{"compound": "Nb5Cu4Si4", "space_group": "I4/m", "system": "Ge substituting for Si, 1 in 12", "method": "r2SCAN+SOC", "remark": "doubtful: it includes the strain energy of another functional's geometry", "substitution energy E_sub [eV]": 0.53}
{"compound": "delafossite AgInO2", "space_group": "R-3m", "system": "Mn substituting for In, 1 in 7", "method": "r2SCAN", "substitution energy E_sub [eV]": -0.34}
{"compound": "tetragonal Ba7Bi3O2", "space_group": "I4/mmm, tetragonal", "system": "Sb_Bi defect (9-fold site), 1 in every 6 substituted", "method": "r2SCAN", "substitution energy E_sub [eV]": -0.31}
{"compound": "orthorhombic Co5Ni2Ga", "space_group": "Amm2, orthorhombic", "system": "Cd_Ga defect, 1 in every 4 substituted", "method": "r2SCAN+rVV10", "remark": "doubtful: it includes the strain energy of another functional's geometry", "substitution energy E_sub [eV]": 1.90}
{"compound": "rock-salt PbSe", "space_group": "Fm-3m, cubic", "system": "N_Se defect, 1 in every 16 substituted", "method": "LDA", "remark": "doubtful: it includes the strain energy of another functional's geometry", "substitution energy E_sub [eV]": 3.22}
{"compound": "tetragonal LaRhPdGa2", "space_group": "I-4m2, tetragonal", "system": "Zn_Ga defect, 1 in every 10 substituted", "method": "r2SCAN+SOC", "remark": "doubtful: it includes the strain energy of another functional's geometry", "substitution energy E_sub [eV]": 0.62}
{"compound": "perovskite LaZrNO2", "system": "P_N defect, 1 in every 8 substituted", "method": "HSE06", "substitution energy E_sub [eV]": 2.13}
{"compound": "orthorhombic CaTi2O4", "space_group": "Cmcm, orthorhombic", "system": "Fe_Ca defect, 1 in every 6 substituted", "method": "PBEsol", "substitution energy E_sub [eV]": 5.20}
{"compound": "monoclinic Cu2AlTeSe2", "space_group": "Cm, monoclinic", "system": "P_Te defect, 1 in every 6 substituted", "method": "PBEsol", "substitution energy E_sub [eV]": 0.58}
{"compound": "orthorhombic Hf5Co2Pt", "space_group": "Fmmm, orthorhombic", "system": "Pd_Pt defect, 1 in every 4 substituted", "method": "r2SCAN", "substitution energy E_sub [eV]": 1.24}
{"compound": "hexagonal SrRh6As4", "space_group": "P-6m2, hexagonal", "system": "Si_As defect (9-fold site), 1 in every 12 substituted", "method": "PBEsol", "substitution energy E_sub [eV]": -1.29}
{"compound": "cubic ordered ZnS0.25Se0.75", "space_group": "P-43m, cubic", "system": "Sb_S defect, 1 in every 4 substituted", "method": "r2SCAN+rVV10", "substitution energy E_sub [eV]": 3.18}
{"compound": "trigonal HfSeTe", "space_group": "P3m1, trigonal", "system": "Br_Se defect (site 1 of 4), 1 in every 16 substituted", "method": "r2SCAN", "remark": "doubtful: it includes the strain energy of another functional's geometry", "substitution energy E_sub [eV]": 0.27}
{"compound": "eulytite (Bi4Si3O12)", "system": "Ir_Si defect, 1 in every 6 substituted", "method": "WC", "remark": "doubtful: it includes the strain energy of another functional's geometry", "substitution energy E_sub [eV]": 9.07}
{"compound": "tetragonal BaZrO3", "space_group": "I4/mcm, tetragonal", "system": "Te_Zr defect, 1 in every 8 substituted", "method": "LDA", "remark": "doubtful: it includes the strain energy of another functional's geometry", "substitution energy E_sub [eV]": 8.05}
{"compound": "tetragonal TiIr2Ga", "space_group": "P4/mmm, tetragonal", "system": "vanadium dopant on a Ti site, 1 in every 8 substituted", "method": "SevenNet-0 (machine-learned potential)", "substitution energy E_sub [eV]": 1.24}
{"compound": "hexagonal Sc5Pb3", "space_group": "P63/mcm, hexagonal", "system": "Sb_Pb defect, 1 in every 12 substituted", "method": "PET-OMAD-S (machine-learned potential)", "substitution energy E_sub [eV]": -1.00}
{"compound": "MgCd3Se2Te2", "space_group": "P3m1", "system": "As substituting for Se (site 1 of 4), 1 in 12", "method": "r2SCAN", "substitution energy E_sub [eV]": 2.06}
{"compound": "monoclinic Zn6SeTe5", "space_group": "Cm, monoclinic", "system": "Al_Zn defect (site 3 of 6), 1 in every 18 substituted", "method": "r2SCAN", "remark": "doubtful", "substitution energy E_sub [eV]": 1.21}
{"compound": "monoclinic Na2Al2SSe3", "space_group": "C2, monoclinic", "system": "Br_S defect, 1 in every 6 substituted", "method": "LDA", "remark": "doubtful: it includes the strain energy of another functional's geometry", "substitution energy E_sub [eV]": 1.77}
{"compound": "rhombohedral SrInB2O6", "space_group": "R-3, rhombohedral", "system": "Cd_In defect, 1 in every 4 substituted", "method": "optPBE-vdW", "remark": "doubtful: it includes the strain energy of another functional's geometry", "substitution energy E_sub [eV]": 2.79}
{"compound": "trigonal HfZr2SSe5", "space_group": "P3m1, trigonal", "system": "Cl_Se defect (site 3 of 5), 1 in every 20 substituted", "method": "SevenNet-l3i5 (machine-learned potential)", "remark": "doubtful: it includes the strain energy of another functional's geometry", "substitution energy E_sub [eV]": -0.59}
{"compound": "tetragonal Ni3GeS4", "space_group": "I-42m, tetragonal", "system": "Sb_Ni defect (site 1 of 2), 1 in every 12 substituted", "method": "BEEF-vdW", "remark": "doubtful: it includes the strain energy of another functional's geometry", "substitution energy E_sub [eV]": 1.78}
{"compound": "trirutile NiTa2O6", "system": "Bi_Ta defect, 1 in every 8 substituted", "method": "LDA", "remark": "doubtful: it includes the strain energy of another functional's geometry", "substitution energy E_sub [eV]": 8.55}